Computed values

crystal & space group & system & method & result \\
\hline
tetragonal ordered PbSe0.5Te0.5 & P4mm & +0.5% uniaxial deformation along [001] & DFT (LDA) & strain energy per atom 0.197 meV/atom; uniaxial stress σ (positive in tension) 0.413 GPa \\
wurtzite GaP & P63mc & -1% biaxial strain in the (10-10) plane & DFT-PBEsol & strain energy per atom 2.531 meV/atom; average of the two in-plane principal stresses (tension taken as positive) -1.924 GPa \\
rhombohedral Bi2GeTe4 & R-3m & (0001)-plane biaxial strain: +1% & GFN1-xTB (tight binding) & strain energy per atom 1.059 meV/atom; average of the two in-plane principal stresses (tension taken as positive) 0.610 GPa \\
tetragonal Al5CuMoW & P4/mmm & (001)-plane biaxial strain: +1.6% & DFT-PBE & strain energy per atom 7.605 meV/atom \\
orthorhombic AgCdO4V & Pnma & -2.4% uniaxial deformation along [001] & SevenNet-0 (machine-learned potential) & strain energy per atom 1.659 meV/atom; uniaxial stress σ (positive in tension) -1.548 GPa \\
In2GaAlO6 & P-6m2 & +1.5% biaxial strain in the (11-20) plane & SevenNet-l3i5+D3(BJ) (machine-learned potential) & strain energy per atom 4.215 meV/atom; average of the two in-plane principal stresses (tension taken as positive) 3.951 GPa \\
orthorhombic tantalum(V) oxide & Cmmm & +2% strain along [010], no Poisson relaxation & DFT-PBE & strain energy per atom 5.827 meV/atom; uniaxial stress σ (positive in tension) 6.808 GPa \\
hexagonal Al5Mo & P6_322 & +2% uniaxial deformation along [0001] & EAM (force field) & strain energy per atom 1.524 meV/atom; uniaxial stress σ (positive in tension) 1.406 GPa \\